Calculated properties

r²SCAN+rVV10 predicts that tetragonal Hf0.5Zr0.5O2 (P42/nmc) with cation sites 6.25% occupied by Al and O sites 1.56% vacant for compensation and 1.56% vacant uncompensated (relaxed lattice parameters and positions (zero stress), one Hf15Zr15Al2O62 SQS, no configurational averaging) has an effective coordination number of Al of 4.0, a mean bond length of Al of 1.822 Å, an effective coordination number of Hf of 6.4, a mean bond length of Hf of 2.123 Å, an effective coordination number of Zr of 6.4 and a mean bond length of Zr of 2.148 Å. HSE06-D3(BJ)//r²SCAN+rVV10 gives the reaction Ru(PhEt)(Et-chd·H)* + H2 → Ru(Et-chd·H)(H2)* + PhEt on a-SiO2 substrate with 4.1 OH per nm² after the Ru(PhEt)(Et-chd) precursor has reacted with a surface O-H group to give bound O-Ru(PhEt)(Et-chd·H) (slab cell with a surface area of 1.45 nm²) (remark: not checked against measurements; a lower path may exist; from a constrained structure, not a true saddle; one patch of a glass that a learned potential made; the precursor's own reaction is doubtful; the slab has a lower form) an activation barrier (from the adsorbed state) of 1.80 eV and a transition-state energy (relative to the separated reactants) of 1.71 eV. transition-state theory on r²SCAN+rVV10 gives trimethylaluminium adsorbed on a full inhibitor layer of (dimethylamino)trimethylsilane (bound by SiMe3(NMe2) + H* → SiC3H9* + C2H7N; 2.7 per nm²), less one molecule per cell, on OH-terminated amorphous Al2O3 (7.2 OH nm⁻²) (1.11 nm² slab cell, gas phase at 10 Pa) (remark: not checked against measurements; one patch of a glass that a learned potential made; the slab has a lower form; with estimated vibrations) a log10 of the equilibrium fractional coverage by the intact molecule, ignoring reactions (250 °C) of 0.0. ωB97M-V//ωB97X-D3(BJ) gives the reaction BF(NH2)2(g) + e⁻ → BF(NH2)(g) + NH2⁻(g) (remark: not checked against measurements) a thermochemical threshold energy at 0 K of 4.97 eV. rev-vdW-DF2 gives an ordered monolayer of the carboxylic acid C19H38O2 (R-COOH → RCOO* + ½ H2, R = octadecyl) on adsorbate-free Mo(110) surface (molecules packed at 3.58 per nm², 1 to a cell) (remark: not checked against measurements) a work function of the uncoated surface of 4.82 eV. B3LYP-D4/C-PCM gives the second intermediate in the aqueous cleavage of the Si-H bond of SiH(GeH3)F-H (a cluster model of SiGe) by OH⁻ (3 further explicit waters, etchant at 1 mol/L, associative path; at this point: with the bond broken and a new group on the center) a Si-H distance (bond to the leaving group) of 3.462 Å, a Si-O distance (new bond) of 1.622 Å and an angle between the new bond and the bond to the leaving group of 35 degrees. ωB97M-V//ωB97X-D3(BJ) predicts that dissociative electron attachment to gas-phase SeO(OH)2 yielding O⁻ and Se(OH)2 (remark: not checked against measurements) has a thermochemical threshold energy at 0 K of 2.56 eV. DFT (PBEsol) predicts that C at the coherent Ir(111)/Ru(0001) interface (Γ = 1/0.77 atoms/nm², 1:1 interface supercell, twisted by 0°, Ru lattice strained 0.5% and 0.5%) (remark: the same calculation in r2SCAN missed its lab check; an idealized interface, with no sites tried inside the Ru; the conductor would break within itself first) has a Rice-Wang change in the work of separation per solute atom (negative if embrittling) (solute on the Ir fracture surface) of -1.68 eV. r²SCAN+rVV10 gives the etch step COF2(g) → COF (on 1 N and 1 Si) + F (on 1 Si) (COF2 breaking its C-F bond) on clean β-Si3N4(0001) surface (1.50 nm² slab model) (remark: not checked against measurements; no saddle was found; the path starts from an adduct; the saddle covers only a later part of the step; the surface is metastable, as it has a lower form) an activation barrier (from the start of the path) of 0.00 eV. r²SCAN+rVV10 predicts that tetragonal HfO2 (P42/nmc) whose cation sites are 3.12% La and 3.12% Gd and whose O sites are 1.56% vacant for charge compensation (relaxed lattice parameters and positions (zero stress), one Hf30LaGdO63 SQS, no configurational averaging) (remark: this method missed its lab check; the tetragonal cell is distorted, and is tetragonal only on average) has a mean static permittivity (at fixed strain) of 29.1, a lowest principal static permittivity (at fixed strain) of 21.5, a middle principal static permittivity (at fixed strain) of 31.9 and a highest principal static permittivity (at fixed strain) of 34.0. ωB97M-V/SMD//B3LYP-D4 predicts that the first intermediate in the aqueous cleavage of the Ge-Ge bond of GeF3-GeH3 (a cluster model of germanium) by F⁻ (3 further explicit waters, etchant at 1 mol/L, associative path; at this point: adduct) has a Ge-Ge Wiberg bond order (bond to the leaving group) of 0.90, an intrinsic atomic orbital charge on the central Ge of 1.48 e and an intrinsic atomic orbital charge on the leaving Ge of 0.27 e. HSE06 on r²SCAN geometries predicts that interstitial H (charge 0; as H on metal; nearest metals Zn at 1.8 Å, Ga at 2.3 Å, Zn at 2.4 Å, Ga at 2.5 Å and Ga at 3.3 Å) in amorphous InGaZnO4 quenched at 270 K/ps (remark: not checked against measurements; a learned potential made the glass; the structure isn't a minimum in HSE06; this form is never the stable one in HSE06) has a standard deviation of the whole ESR pattern from In, Ga and H hyperfine splittings of 19.2 mT, a standard deviation of the whole ESR pattern from In, Ga and H hyperfine splittings (without the nucleus that adds most) of 3.8 mT and a participation ratio of the spin (as a share of a cell of about 170 atoms) of 0.029.